Simulation summary

Task: estimate the PBEsol result for bismuth-site cadmium (next to 8 Bi and 4 Sr) in ordered Sr0.5Ca0.5Bi3 (P4/mmm) (1/24 substitution) (remark: doubtful).
Answer: substitution energy 0.28 eV

Task: estimate the HSE06 result for oxygen-site fluorine in scrutinyite (lead(IV) oxide) (1/16 substitution) (remark: doubtful: it includes the strain energy of another functional's geometry).
Answer: substitution energy -2.03 eV